Simulation summary

| crystal | space group | case | functional | remark | result |
|---|---|---|---|---|---|
| thortveitite-type Sc₂Ge₂O₇ | C2/m | substitutional arsenic on the germanium site, 1 of 8 replaced | DFT-LDA | - | total magnetization of the cell 0.999 μB; maximum atom-resolved spin moment 0.224 μB |
| ordered W₀.₂Mo₀.₈N | P6̄m2 | neutral vacant molybdenum site (site 1 of 2), 40-atom cell, μi = μi(pure element) | optB88-vdW | doubtful: it includes the strain energy of another functional's geometry | E_form -0.24 eV |
| Ti₃VC₂Sb₂ | P3m1 | - | TM | - | electronic DOS in a window of about ±0.2 eV centered on the Fermi energy 0.503 states/eV per atom |
| TiMoB4 | P6/mmm | O substituting for B, 1 in 16 | r2SCAN+rVV10 | - | substitutional energy 0.98 eV |